Simulation summary

Crystal, Space group, Case, Functional, Remark, Result
Si, Fd-3m, "Mg interstitial at the 30° Shockley partial dislocation, Burgers vector 1/6⟨112⟩, line along ⟨110⟩, glide plane (111), core structure: glide set, with its core atoms paired along the line, one defect per 15.4 Å of line", dielectric-dependent r2SCAN hybrid on r2SCAN geometries, the same calculation in r2SCAN missed its lab check, "dislocation binding energy with the Fermi level at the middle of the band gap, positive if attractive, defect charge +2 in the bulk and +1 at the dislocation core 1.03 eV"
GaN, P6₃mc, "S substituting for N at a c-type threading screw dislocation (TSD), screw dislocation, b = [0001], line parallel to b, lowest-energy core configuration found, 1 defect per 10.4 Å of dislocation length", r²SCAN, this method missed its lab check in Si, "segregation energy to the dislocation with EF at VBM + 1.02 eV, sign chosen so that positive means attraction 1.81 eV; segregation energy to the dislocation with EF at VBM + 2.25 eV, sign chosen so that positive means attraction 1.90 eV"
W, Im-3m, "Si on W's site at the 1/2⟨111⟩ edge dislocation, Burgers vector 1/2⟨111⟩, line along ⟨112⟩, glide plane (110), one defect per 7.7 Å of line", GGA-PBEsol, the same calculation in r2SCAN missed its lab check, "defect–dislocation binding energy, positive for attraction 1.40 eV"
Ru, P6₃/mmc, "S in an interstitial site at an edge ⟨a⟩ dislocation on the basal plane, b = 1/3⟨11-20⟩, line direction ⟨1-100⟩, slip plane (0001), one defect per 9.3 Å of dislocation line", RPBE on PBEsol geometries, the same calculation in r2SCAN missed its lab check in other metals, "defect–dislocation binding energy, positive for attraction 4.73 eV"
GaAs, F-43m, "Ga-core 30° Shockley partial with Ga on the As site,, Burgers vector 1/6⟨112⟩, line along ⟨110⟩, glide plane (111), core structure: glide set, with its core atoms paired along the line, one defect per 16.0 Å of line", r²SCAN, this method missed its lab check in Si, "dislocation binding energy with the Fermi level at the middle of the band gap, positive if attractive, defect charge -1 in the bulk and 0 at the dislocation core 0.73 eV; segregation energy to the dislocation for charge state 0, sign chosen so that positive means attraction 1.00 eV; segregation energy to the dislocation for charge state -1, sign chosen so that positive means attraction 0.42 eV; segregation energy to the dislocation for charge state -2, sign chosen so that positive means attraction 0.21 eV"
SiC, P6₃mc, "copper replacing silicon at the carbon-core 90° Shockley partial basal dislocation, 4H polytype, Burgers vector 1/3⟨1-100⟩, line along ⟨11-20⟩, glide plane (0001), core structure: glide set, with the double-period reconstruction, one defect per 12.3 Å of line", HSE06 on r2SCAN geometries, the same calculation in r2SCAN missed its lab check in Si, "segregation energy to the dislocation for charge state -1, sign chosen so that positive means attraction 1.66 eV; segregation energy to the dislocation for charge state 0, sign chosen so that positive means attraction 1.70 eV; segregation energy to the dislocation for charge state -2, sign chosen so that positive means attraction 1.21 eV"
Ge, Fd-3m, "Cl interstitial at the 90° Shockley partial dislocation, Burgers vector 1/6⟨112⟩, line along ⟨110⟩, glide plane (111), core structure: glide set, with the double-period reconstruction, one defect per 16.1 Å of line", r²SCAN, this method missed its lab check in Si, "dislocation binding energy with the Fermi level at the middle of the band gap, positive if attractive, defect charge +1 in the bulk and -1 at the dislocation core 1.60 eV; segregation energy to the dislocation for charge state +1, sign chosen so that positive means attraction 1.61 eV"
Mo, Im-3m, "substitutional Bi (Mo site) at the 1/2⟨111⟩ dislocation of screw character, b = 1/2⟨111⟩, ξ ∥ ⟨111⟩, defect repeated periodically every 8.1 Å along the line", r2SCAN on PBEsol geometries, this method missed its lab check in other metals, "defect–dislocation binding energy, positive for attraction 0.87 eV"
Al, Fm-3m, "He interstitial at the (1/2)⟨110⟩ dislocation of 60° character, Burgers vector b = 1/2⟨110⟩, ξ = ⟨110⟩, glide on (111), linear defect density of 1 per 8.5 Å", RPBE on PBEsol geometries, the same calculation in r2SCAN missed its lab check, "defect–dislocation binding energy, positive for attraction 1.19 eV"
Fe, Im-3m, "substitutional Si (Fe site) at the 1/2⟨111⟩ dislocation of screw character, b = 1/2⟨111⟩, ξ ∥ ⟨111⟩, defect repeated periodically every 7.4 Å along the line", r2SCAN on RPBE geometries, "this method missed its lab check; relaxed with another moment than this method's; functionals differ widely in iron; may be wrong, to judge by measurements", "defect–dislocation binding energy, positive for attraction -0.03 eV"
Ir, Fm-3m, "copper replacing iridium at the 60-degree (1/2)⟨110⟩ dislocation, Burgers vector b = 1/2⟨110⟩, ξ = ⟨110⟩, glide on (111), linear defect density of 1 per 8.1 Å", RPBE on PBEsol geometries, the same calculation in r2SCAN missed its lab check in other metals, "defect–dislocation binding energy, positive for attraction 0.51 eV"
Rh, Fm-3m, "Rh interstitial at the (1/2)⟨110⟩ dislocation of 60° character, Burgers vector b = 1/2⟨110⟩, ξ = ⟨110⟩, glide on (111), linear defect density of 1 per 8.0 Å", GGA-PBEsol, the same calculation in r2SCAN missed its lab check in other metals; may not be converged with the cell's size, "defect–dislocation binding energy, positive for attraction 4.42 eV"
Cu, Fm-3m, "substitutional Sb on the Cu site at the 1/2⟨110⟩ edge dislocation, Burgers vector b = 1/2⟨110⟩, ξ = ⟨112⟩, glide on (111), linear defect density of 1 per 8.7 Å", GGA-PBEsol, the same calculation in r2SCAN missed its lab check, "defect–dislocation binding energy, positive for attraction 0.49 eV"
AlN, P6₃mc, "In_Al at an (a+c)-type threading mixed dislocation, Burgers vector b = 1/3⟨11-23⟩, ξ ∥ [0001], glide plane (1-100), most stable core structure found, defect spacing of 10.0 Å along the dislocation line", HSE06 on r2SCAN geometries, the same calculation in r2SCAN missed its lab check in Si; may not be converged with the cell's size, "segregation energy to the dislocation with EF at VBM + 1.35 eV, sign chosen so that positive means attraction 1.47 eV; segregation energy to the dislocation with EF at VBM + 4.15 eV, sign chosen so that positive means attraction 2.59 eV"